| crystal | case | method | remark | shortest S–H bond length [Å] | largest bond length d(S–H) [Å] | bond distance R(S–Zn) [Å] | H···S distance of the donated hydrogen bond [Å] | H···Br distance of the donated hydrogen bond [Å] |
|---|---|---|---|---|---|---|---|---|
| zinc-blende ZnS(110) with 1 H2S per top Zn (⅓ dissociated into SH and H) | surface S atom (bonded to 2 H and Zn; donating an H bond to Br, donating an H bond to S; level with the adsorbate-free surface's top heavy atom) beside reacted HBr (split into Br (on Zn) and H (on S)), coverage 0.82 per nm² | r²SCAN+rVV10 | the surface is metastable, as it has a lower form; other products may be lower | 1.37 | 1.39 | 2.40 | 2.37 | 2.23 |